Mg diffusion along the coincidence interface of Cu(111) with two sheets of graphene, graphene strained by -1.5% and -1.5% to fit a 12:13 surface-cell match at 16.1° rotation; RPBE+D4 (remark: the same calculation in r2SCAN missed its lab check; an idealized interface; its electronic state is unsure; its dispersion energy is unsure); vacancy-mediated migration barrier of substitutional Mg on Cu sites along [-101], as an Mg–vacancy pair: 0.83 eV; vacancy-mediated migration barrier of substitutional Mg on Cu sites along [1-21], as an Mg–vacancy pair: 0.83 eV; Em(Mg_i) along [-101], interstitial or interstitialcy: 0.00 eV; Em(Mg_i) along [1-21], interstitial or interstitialcy: 0.00 eV